{"formula": "Mo2BC2", "sg": "Imm2", "xc": "r²SCAN", "density of states within about 0.4 eV of the Fermi energy [states/eV per atom]": 0.476}
{"formula": "PdAu4", "sg": "Immm", "xc": "PBEsol", "density of states within about 0.4 eV of the Fermi energy [states/eV per atom]": 0.359}
{"formula": "ordered Hf0.5Ti0.5Nb2", "sg": "C2/m", "case": "periodic 2/2 multilayer", "xc": "BLYP", "density of states within about 0.4 eV of the Fermi energy [states/eV per atom]": 1.446}
{"formula": "Hf4In", "sg": "Immm", "xc": "r²SCAN", "density of states within about 0.4 eV of the Fermi energy [states/eV per atom]": 0.898}
{"formula": "InCu5", "sg": "P-3m1", "xc": "PBEsol", "density of states within about 0.4 eV of the Fermi energy [states/eV per atom]": 0.310}
{"formula": "CoIrAl2", "sg": "P4/mmm", "case": "periodic 1/1 multilayer", "xc": "HSE06", "density of states within about 0.4 eV of the Fermi energy [states/eV per atom]": 0.222, "spin polarisation in the vicinity of the Fermi level [%]": -0.94, "largest single-site spin moment (m_max) [μB]": 1.162}
{"formula": "Ba2Mg4CoPt", "sg": "Amm2", "case": "periodic 1/1 multilayer", "xc": "optB86b-vdW", "density of states within about 0.4 eV of the Fermi energy [states/eV per atom]": 0.788, "largest single-site spin moment (m_max) [μB]": 0.003}
{"formula": "Mo4AlRuN2", "sg": "P-6m2", "case": "2 + 2 superlattice", "xc": "r²SCAN", "density of states within about 0.4 eV of the Fermi energy [states/eV per atom]": 0.644}
{"formula": "Zr2CN", "sg": "P4/mmm", "case": "1 + 1 superlattice", "xc": "PBEsol", "density of states within about 0.4 eV of the Fermi energy [states/eV per atom]": 0.255, "arithmetic mean of the Voigt and Reuss shear moduli [GPa]": 184.5, "Young's modulus (Voigt–Reuss–Hill average) [GPa]": 445.5, "Poisson's ratio (Voigt–Reuss–Hill average)": 0.207, "vL (polycrystal) [km/s]": 8.419, "speed of sound (shear waves, polycrystal) [km/s]": 5.115}
{"formula": "MnFeNi4Ga2", "sg": "P4/mmm", "xc": "mBEEF", "density of states within about 0.4 eV of the Fermi energy [states/eV per atom]": 0.424, "spin polarisation in the vicinity of the Fermi level [%]": -17.82, "largest single-site spin moment (m_max) [μB]": 3.669}
{"formula": "ZrMnZn3Cu", "sg": "R3m", "xc": "HSE06", "density of states within about 0.4 eV of the Fermi energy [states/eV per atom]": 0.440, "spin polarisation in the vicinity of the Fermi level [%]": -74.39, "largest single-site spin moment (m_max) [μB]": 3.972}
{"formula": "VPdAu", "sg": "Pmmn", "case": "periodic 2/2 multilayer", "xc": "r²SCAN", "density of states within about 0.4 eV of the Fermi energy [states/eV per atom]": 0.798}